Computed values

hexagonal Cr2 N5 W3 (P6̄m2, no. 187), neutral W vacancy (site 1 of 2), 40-atom cell, chemical potentials of the pure elements
functional: DFT (PBEsol)
formation enthalpy: -0.7 eV

monoclinic Cr1 F4 Ga1 (C2/c, no. 15), Zn substituting for Ga, sublattice concentration 1/6
functional: DFT (PBEsol)
calculated widest DOS gap near the Fermi level EF: 0.717 eV
calculated energy gap between occupied and unoccupied states: 0.000 eV

WC-type molybdenum mononitride (P6̄m2, no. 187)
functional: AM05
density of states within about 0.4 eV of the Fermi energy: 0.556 states/eV per atom

hexagonal Al3 Mg2 Rh1 (P6₃/mmc, no. 194)
functional: r²SCAN+SOC
average volume per atom: 17 Å3/atom

tetragonal Au2 Rh1 Y1 (I4̄m2, no. 119), (100) facet, thickness t = 6.2 Å
functional: DFT-LDA
work function φ: 3.9 eV

monoclinic Al3 Ga1 In2 N6 (Pm, no. 6), neutral In vacancy (site 2 of 2), 24 atoms/cell
functional: HSE06 hybrid DFT
remark: doubtful
calculated widest DOS gap near the Fermi level EF: 0.757 eV

orthorhombic Al1 Ir2 Mg2 (Immm, no. 71), (010) facet, thickness t = 5.6 Å
functional: r2SCAN meta-GGA
surface energy σ: 2.1 J/m2

monoclinic Hf3 S8 Sn1 (P2/m, no. 10)
functional: rVV10
harmonic mean of the directional hole effective masses: 0.642 m0

monoclinic Al6 Co2 Ni3 Ru1 (P2/m, no. 10), (100) facet, thickness t = 6.0 Å
functional: r2SCAN meta-GGA
remark: doubtful: the cell isn't fully relaxed
work function φ: 4.8 eV

tetragonal Pd3 Ru1 Sc4 (P4/mmm, no. 123), (110) facet, thickness t = 4.5 Å
functional: HSE06 hybrid DFT
work function φ: 3.6 eV

orthorhombic dicalcium cuprate (Immm, no. 71), Na substituting for Ca, sublattice concentration 1/10
functional: vdW-DF-C09
remark: doubtful: it includes the strain energy of another functional's geometry
energy of substitution: 3.4 eV

orthorhombic germanium selenide, Mn substituting for Ge, sublattice concentration 1/16
functional: HSE06 hybrid DFT
remark: doubtful: it includes the strain energy of another functional's geometry
energy of substitution: -0.9 eV

stannite-type copper zinc germanium selenide, Pd substituting for Cu, sublattice concentration 1/8
functional: r2SCAN meta-GGA
calculated energy gap between occupied and unoccupied states: 0.000 eV

orthorhombic Ca1 H4 Pt1 (Immm, no. 71)
functional: PET-MAD-S 1.6 (machine-learned potential)
lowest optical-branch frequency at the BZ center (negative for an imaginary mode): 88.33 cm-1

tetragonal Co5 Cu1 Ti4 (P4/mmm, no. 123), (101) facet, thickness t = 8.7 Å
functional: r²SCAN+rVV10
remark: doubtful
work function φ: 3.8 eV

orthorhombic Ag2 K2 Te4 Zr1 (C222, no. 21)
functional: BLYP
heat of formation: -0.9 eV atom⁻¹

tetragonal Mg2 Pd9 Ta1 (P4/mmm, no. 123), neutral Pd vacancy (site 1 of 4), 24-atom cell, chemical potentials of the pure elements
functional: DFT (PBEsol)
formation enthalpy: 2.1 eV

monoclinic Ag1 O2 Rb1 (C2/c, no. 15), (100) facet, thickness t = 9.8 Å
functional: HSE06 hybrid DFT
calculated min. direct gap: 2.386 eV

L21 MnCo₂Ge, Ti substituting for Co, sublattice concentration 1/16
functional: DFT (PBEsol)
remark: doubtful
density of states within about 0.4 eV of the Fermi energy: 0.517 states/eV per atom
spin polarisation of the electronic states near the Fermi level: 26.77 %
net μ_spin per cell: 37.23 Bohr magnetons
largest on-site spin moment: 2.983 Bohr magnetons

Zr2ZnIn (Pmmm)
functional: PET-OMAD-S (machine-learned potential)
heat of formation: -0.3 eV atom⁻¹

BaAu3Si (I4mm), (100) surface, 7.0 Å film
functional: PET-OMat-S (machine-learned potential)
surface energy σ: 0.6 J/m2

tetragonal Bi2 Hf1 Mg1 Ni2 (I4̄2d, no. 122), (110) facet, thickness t = 8.7 Å
functional: PET-OMat-S+D3(BJ) (machine-learned potential)
surface energy σ: 1.5 J/m2

tetragonal Bi3 O2 Sr7 (I4/mmm, no. 139)
functional: HSE06 hybrid DFT
density of states within about 0.4 eV of the Fermi energy: 0.384 states/eV per atom

rhombohedral Al6 Cu1 La2 Si4 (R3̄m, no. 166), Sr substituting for La, sublattice concentration 1/8
functional: HISS
density of states within about 0.4 eV of the Fermi energy: 0.207 states/eV per atom